ordered InP₀.₅As₀.₅ (P4̄m2) | MACE-MPA-0 (machine-learned potential) | E − E(R3m ordering): -5.033 meV/atom
ordered ZnS₀.₅Se₀.₅ (Ima2) | MACE-MPA-0 (machine-learned potential) | E − E(R3m ordering): -0.594 meV/atom